Simulation summary

Task: estimate the PBEsol result for InCuO (No. 67).
Answer: density of states within about 0.4 eV of the Fermi level 0.168 states/eV per atom

Q: What does PBE give for HfZr2CN2 (No. 12) (biaxially strained by +1% in the (001) plane, cell otherwise fixed)?
A: The density of states within about 0.4 eV of the Fermi level is 0.279 states/eV per atom.

Task: estimate the PBE result for W3ReSe8 (P-6m2) (at 6 GPa) (remark: doubtful: the average over energy may be far from the value at the Fermi level itself, and can even change the other way).
Answer: density of states within about 0.4 eV of the Fermi level 0.236 states/eV per atom

Task: estimate the PBE+rVV10L result for Ga3B3N4P2 (No. 156).
Answer: density of states within about 0.4 eV of the Fermi level 0.239 states/eV per atom

Q: What does revPBE+D3(BJ) give for Sn2S2SeTe (P3m1) (-1.5% uniaxial strain along [0001])?
A: The density of states within about 0.4 eV of the Fermi level is 0.256 states/eV per atom.

Q: What does PBE give for ordered FeAs0.5Sb0.5 (No. 38)?
A: The density of states within about 0.4 eV of the Fermi level is 0.941 states/eV per atom, the spin polarisation near the Fermi level is -38.40 % and the largest spin moment on one atom is 1.217 μB.

Q: What does r2SCAN give for ThReB4 (Cmmm) (+2% biaxial strain in the (001) plane, other dimensions held)?
A: The density of states within about 0.4 eV of the Fermi level is 0.243 states/eV per atom, the energy relative to the unstrained cell is 16.06 meV/atom and the mean in-plane stress, positive in tension is 10.98 GPa.

Task: estimate the r²SCAN+D3(BJ) result for Al3B5P8 (No. 156) (with the lattice vectors of Al3B5As8).
Answer: density of states within about 0.4 eV of the Fermi level 0.274 states/eV per atom

Q: What does rVV10 give for MoPtS4 (No. 164)?
A: The density of states within about 0.4 eV of the Fermi level is 0.352 states/eV per atom.

Task: estimate the PBE result for BaPb3 (R-3m) (+2.25% shear strain between [0001] and [11-20]).
Answer: density of states within about 0.4 eV of the Fermi level 0.538 states/eV per atom, energy relative to the unstrained cell 0.926 meV/atom and shear stress 0.379 GPa

Task: estimate the revPBE result for Zr10CrSb5 (No. 97) (uniaxial [110] strain of +1%).
Answer: density of states within about 0.4 eV of the Fermi level 0.879 states/eV per atom, energy relative to the unstrained cell 1.254 meV/atom and uniaxial stress, positive in tension 1.789 GPa

Q: What does PBE give for GeSi3C3Sn (No. 6) (uniaxial [001] strain of -0.75%)?
A: The density of states within about 0.4 eV of the Fermi level is 0.110 states/eV per atom, the energy relative to the unstrained cell is 0.625 meV/atom and the uniaxial stress, positive in tension is -1.694 GPa.

Task: estimate the LDA result for WSnMo2Te8 (No. 156).
Answer: density of states within about 0.4 eV of the Fermi level 0.243 states/eV per atom

Q: What does PBEsol give for Ta2Nb2V2C5N (No. 6) (under biaxial strain of +1% in the (001) plane)?
A: The density of states within about 0.4 eV of the Fermi level is 0.456 states/eV per atom, the energy relative to the unstrained cell is 2.126 meV/atom and the mean in-plane stress, positive in tension is 3.305 GPa.

Task: estimate the PBEsol result for CrTiCP (No. 6).
Answer: density of states within about 0.4 eV of the Fermi level 0.664 states/eV per atom

Q: What does GFN1-xTB (tight binding) give for NbW2MoSe8 (No. 25)?
A: The density of states within about 0.4 eV of the Fermi level is 0.301 states/eV per atom.